formula & symmetry & case & theory & remark & result \\
\hline
an extra Ir atom in phosphosilicate glass with one P to eight Si & - & charge +3, mean over cells' lowest sites & DFT-r2SCAN & the glass is a bond-switching model & Bader charge on the Ir atom 1.47 e; net spin moment 2 μB \\
ferroelectric orthorhombic hafnium oxide & - & O$_{i}$, spin magnetic moments of 0 and 1 μB in charge states 0 and -1, respectively & HISS & a lower electronic state was found; one charge is never the lowest (negative U); such values missed their lab check & energy released on relaxing charge state 0 from the equilibrium geometry of charge state -1 to its own 3.44 eV; Huang–Rhys S of the final charge state 0 after a vertical transition at the geometry of charge state -1 61; effective phonon energy at charge 0, 0/-1 configuration coordinate 55 meV; effective phonon energy at charge -1, 0/-1 configuration coordinate 39 meV \\
HfZrO4 & Pc & La on Zr's site next to interstitial H, polar orthorhombic phase, Hf and Zr in alternate (001) planes, charge +1, spin 1/2, about C1 symmetry & DD-PBE0 on HSE06 geometries & a lower, rearranged state exists & total spin population on the H atoms 0.00 electrons; total spin population on the Hf atoms 0.00 electrons; total spin population on the La atoms 0.03 electrons; total spin population on the O atoms 0.99 electrons; total spin population on the Zr atoms -0.02 electrons \\
cubic Ni (nickel) & Fm$\bar{3}$m, No. 225 & I$_{i}$, ferromagnetic, I takes a site of Ni and pushes that atom out, under 1 bar of I2, if no compound forms & r2SCAN on rescaled RPBE geometries & not checked against measurements; the lowest interstitial has a host atom off its site, which may take a high barrier to reach; in the undisturbed crystal it would dissolve less, bind to vacancies more strongly and perhaps move faster; the small cell strains the interstitial, raising its energy; this functional tends to overestimate metals' moments & log10 of the iodine solubility (atoms per host atom) at 100 °C -108.4; log10 of the iodine solubility (atoms per host atom) at 400 °C -61.5; log10 of the iodine solubility (atoms per host atom) at 800 °C -39.7 \\
bare Al(111) & - & ordered monolayer of the carboxylic acid C11H5F17O2 (R-COOH → RCOO* + ½ H2, R = 1H,1H,2H,2H-perfluorodecyl), 3.63 molecules per nm², 1 per cell & BEEF-vdW on rev-vdW-DF2 geometries & not checked against measurements; a thicker slab binds a little more weakly & energy of reaction per attached molecule starting from the unfunctionalised substrate and the gas (negative if downhill) -2.44 eV \\
atomic C on the Si-terminated C49-TiSi2(021) surface & - & axes a < c < b, 1.2 C atoms/nm², most stable site & rev-vdW-DF2 & the real surface would probably be partly covered by its own adatoms & h_C above the clean-surface top atomic plane 0.09 angstrom; shortest C–Si distance 1.78 angstrom; shortest C–Ti distance 2.21 angstrom; C Bader charge -2.15 e \\
reaction Si3H8* → SiH3SiH2* + SiH3* on Si-terminated IrSi(011) (axes b < a < c) precovered with 4.4 PF3 per nm² & - & surface cell area 1.57 nm² & optB88-vdW//rev-vdW-DF2 & the same calculation in rev-vdW-DF2 missed its lab check on clean surfaces' barriers; further bonds break past the saddle & intrinsic activation energy of the surface step, from the adsorbed reactant 1.93 eV; energy of the activated complex relative to the reactant in the gas phase 1.36 eV \\
monoclinic ZrO2 & P21/c & Cl on O's site next to Si on Zr's site, in its lowest form at each charge & DFT-HSE06 & not checked against measurements & ε(+1/-1) − E$_{VBM}$ at ΔV/V = -1.5% (hydrostatic) 4.941 eV; ε(+1/-1) − E$_{VBM}$ at ΔV/V = +1.5% (hydrostatic) 4.925 eV; thermodynamic transition level ε(+1/-1) relative to the valence band maximum under -2% biaxial strain in the (001) plane 5.291 eV; thermodynamic transition level ε(+1/-1) relative to the valence band maximum under +2% biaxial strain in the (001) plane 4.716 eV; defect level E(+1/-1) − E$_v$, uniaxially stressed along [100] to -1% strain 4.954 eV; defect level E(+1/-1) − E$_v$, uniaxially stressed along [100] to +1% strain 4.898 eV \\
clean h-La$_2$O$_3$(0001) surface & - & O atom (in C5H7O2; bonded to C, and to 3 La of the surface) of reacted acetylacetone (enol) (split into C5H7O2 (on La) and H (on O)), surface coverage 0.83 nm⁻² & r2SCAN on r2SCAN+rVV10 geometries & other products may be lower & ground-state Bader charge of O -1.25 e \\
zinc-blende cadmium sulfide & F$\bar{4}$3m, No. 216 & Ba$_{Cd}$ & DD-RSH-CAM & - & most positive stable charge state 2 e; minimum stable charge q$_{min}$ 0.00 e \\
non-crystalline SiBCN with 8 atom % H (represented by Si$_{28}$B$_{24}$N$_{54}$C$_8$H$_{10}$) & - & reaction B-N + CH3OH → B-OCH3 + H-N of one molecule with one B-N bond, single 1.45 Å bond chosen for low E$_{TS}$, 3 N around the attacked B, 1 H and 2 B around the leaving N, whose other bonds make 104° and 118° with this one & PBE0-D3(BJ) on r2SCAN+rVV10 geometries & the glass is a bond-switching model; this glass's gap and easiest reactions may be those of defects; the attacked bond doesn't fully break & calculated HOMO–LUMO gap of the transition-state cell at Γ 4.46 eV; calculated Γ-point band gap of the product supercell 4.11 eV \\
SiH$_2$I$_2$* → SiH$_2$I* + I* on Si-terminated CoSi$_2$(111) with 3.4 EtCp nm⁻² preadsorbed & - & surface cell area 1.49 nm² & rev-vdW-DF2 & this method missed its lab check on clean surfaces' barriers; the layer rearranges into a higher form than its reference, and a lower one may exist; the layer has a lower arrangement that the search missed; a lower path may have been missed; no saddle, and the path may rise further & peak energy of the proposed pathway relative to the adsorbed products at infinite separation 2.96 eV \\
Mo2C & Pbcn & Sb migration by the vacancy mechanism, on Mo's site, paired with a vacancy of Mo, axes a < c < b, rich limits set by the pure elements or spontaneous vacancies, ignoring other compounds & DFT-r2SCAN & this method missed its lab check; diffusion in real samples may be far faster & Mo-rich activation energy for diffusion via equilibrium vacancies 4.53 eV; C-rich activation energy for diffusion via equilibrium vacancies 4.28 eV \\
amorphous GaZnO_x (Ga/Zn = 1/1) & - & O atom (bonded to 1 Ga and 2 Zn; 3.85 Å from the defect) at an O vacancy (charge 0; the missing O was bonded to 2 Ga and 1 Zn; nearest metals Ga at 1.4 Å, Zn at 1.9 Å, Ga at 2.0 Å, Ga at 3.3 Å and Ga at 3.4 Å) & DFT-r2SCAN & such values missed their lab check; a learned potential made the glass & ¹⁷O quadrupole coupling C_Q (eQV_zz/h) 4.98 MHz; EFG asymmetry parameter η 0.36 \\
wurtzite Al$_{0.67}$Sc$_{0.33}$N(0001) sandwiched between short-circuited Ru(0001) electrodes & - & 8 cation planes thick, ordered alloy with zigzag chains of the rarer cation, hcp Ru strained to fit the film, abrupt single-domain model, with 1 N added for each outermost cation at its top interface, polarized away from the top interface & r2SCAN+rVV10 & not checked against measurements & E$_z$ in the film (+z along the out-of-plane polarization) -5.2 MV/cm \\
Ni(CH$_3$C(O)CHC(CH$_2$)O) adsorbed on Al-terminated Ni$_2$Al$_3$(10$\bar{1}$1) & - & - & optB88-vdW//rev-vdW-DF2 & the same calculation in rev-vdW-DF2 missed its lab check & formation energy (reference phases: Ni(s), CH$_4$(g), H$_2$O(g), H$_2$(g)) 2.15 eV \\